Crystal  Case  Method  Remark  Quadrupole coupling constant e²qQ/h of ⁷⁵As [MHz]  Site spin magnetisation (Voronoi-cell integration) [electrons]
cubic gallium(III) arsenide  vacancy–Se complex (V_Ga–Se_As), charge 0, spin 1, about Cs symmetry, nucleus: As with 3 Ga at 2.44 to 2.46 Å, with the most spin, mean of 2 alike  PBEsol on HSE06 geometries  the ground state is unsure  22.9  0.303